We ran GGA-PBEsol on the (110) surface of Al2GeSe [I-42d] (4.1 Å film) and found that its E_vac − E_CBM is 3.90 eV. When the (001) surface of Mo2VO6 [P42/mnm] (4.2 Å film) is calculated with AM05, the E_vac − E_CBM is 4.55 eV. When the (11-20) surface of LiBaBi [P63/mmc] (7.5 Å film) is calculated with r²SCAN, the E_vac − E_CBM is 3.04 eV. When RhCs4O4 (100) [I4/m, #87] (film 8.6 angstroms in thickness) is calculated with WC (remark: not the ground state), the E_vac − E_CBM is 0.77 eV. When MgCaS2 (001) [Cmcm, #63] (film 8.2 angstroms in thickness) is calculated with HSE06, the E_vac − E_CBM is 1.68 eV. When BiSn3LiTe5 (11-20) [R3m, #160] (film 6.6 angstroms in thickness) is calculated with HSEsol, the E_vac − E_CBM is 4.24 eV. When HfCaS3 (100) [Pnma, #62] (film 13.9 angstroms in thickness) is calculated with HSEsol, the E_vac − E_CBM is 4.09 eV. When PdCs2S2 (010) [Immm, #71] (film 11.0 angstroms in thickness) is calculated with HSE12s, the E_vac − E_CBM is 2.77 eV. We ran WC on the (11-20) surface of LiN3 [R-3m] (4.9 Å film) and found that its E_vac − E_CBM is 2.33 eV. When ReLi5N4 (010) [Pmmn, #59] (film 6.7 angstroms in thickness) is calculated with HSE06, the E_vac − E_CBM is 1.33 eV. We ran PBEsol+D3(BJ) on Al2Ga3P5 (100) [Imm2, #44] (film 7.7 angstroms in thickness) and found that its E_vac − E_CBM is 4.34 eV. When the (11-20) surface of MgCd4Te5 [R3m] (9.2 Å film) is calculated with PBEsol+D3, the E_vac − E_CBM is 3.64 eV. We ran r²SCAN+rVV10 on the (010) surface of Ba2BiNbO6 [C2/m] (9.0 Å film) and found that its E_vac − E_CBM is 3.50 eV. When VLuO3 (100) [Pnma, #62] (film 11.1 angstroms in thickness) is calculated with HSE06, the E_vac − E_CBM is 2.42 eV. When a 2D sheet of GeP [R3m, #160] (1L) is calculated with r²SCAN, the E_vac − E_CBM is 4.30 eV. When Sr2GeAsSb (100) [P-1, #2] (film 13.5 angstroms in thickness) is calculated with GGA-PBEsol, the E_vac − E_CBM is 3.14 eV. We ran HSEsol on ScSeS (001) [C2/m, #12] (film 15.1 angstroms in thickness) and found that its E_vac − E_CBM is 4.12 eV. We ran r²SCAN on Zn2CaBaGe2 (11-20) [P-3m1, #164] (film 8.7 angstroms in thickness) and found that its E_vac − E_CBM is 3.05 eV. When MoKPO5Cl (100) [P4/nmm, #129] (film 9.7 angstroms in thickness) is calculated with HISS, the E_vac − E_CBM is 3.77 eV. When wurtzite BP (10-10) [P6_3mc, #186] (film 13.8 angstroms in thickness) is calculated with HSE06@PBE, the E_vac − E_CBM is 4.09 eV. When a 2D sheet of HfSeHBr is calculated with GGA-PBEsol (remark: doubtful), the E_vac − E_CBM is 4.01 eV. When Al2Ag2SSe3 (100) [C2, #5] (film 10.8 angstroms in thickness) is calculated with SCAN, the E_vac − E_CBM is 4.42 eV. When Sn2GeSi (001) [P2_1/m, #11] (film thickness: 14.0 Å, termination: H) is calculated with HSE06, the E_vac − E_CBM is 3.78 eV. When Cd4MgSe5 (100) [I-4, #82] (film 14.4 angstroms in thickness) is calculated with r²SCAN, the E_vac − E_CBM is 4.80 eV. We ran optB86b-vdW on Ba2SeTe (110) [P4/mmm, #123] (film 10.1 angstroms in thickness) and found that its E_vac − E_CBM is 2.66 eV. We ran HSE06 on CaCsSbCl6 (11-20) [P312, #149] (film 10.5 angstroms in thickness) and found that its E_vac − E_CBM is 3.17 eV. When double perovskite YSr2SbO6 (010) (film 8.8 angstroms in thickness) is calculated with r²SCAN, the E_vac − E_CBM is 3.12 eV. We ran GGA-PBEsol on GaIn5P6 (100) [C2, #5] (film 12.3 angstroms in thickness) and found that its E_vac − E_CBM is 4.04 eV. When Cu2GeS3 (100) [Imm2, #44] (film 3.7 angstroms in thickness) is calculated with GGA-PBEsol, the E_vac − E_CBM is 4.21 eV. We ran HSE12s on a 2D sheet of NbSe2IBr [P-1, #2] (1L) and found that its E_vac − E_CBM is 3.88 eV. When SrBaSi (100) [Pnma, #62] (film 8.4 angstroms in thickness) is calculated with HISS+SOC, the E_vac − E_CBM is 1.61 eV. When a 2D sheet of Mn2TiS6 [C2/m, #12] (1L) is calculated with r²SCAN, the E_vac − E_CBM is 5.59 eV.